PBEsol predicts that the band of the rock of CH3 bonded to Si (mixed with the antisymmetric Si-C stretch of CH3 bonded to Si; the 2nd highest in wavenumber of 3 such; 2 modes per cell) at the reacting site before the step O-SiMe3* + MoO2Cl2 → O-MoO2Cl* + SiMe3Cl (earlier: SiMe3(NMe2) binds at O-H and loses NMe2 as HNMe2) on α-cristobalite SiO2(101) with 4.9 single silanols per nm² (1.6 nm² cell) (remark: not checked against measurements; rough, from few k-points) has an integrated IR absorption intensity per cell, summed over both in-plane polarisations of 86 km/mol.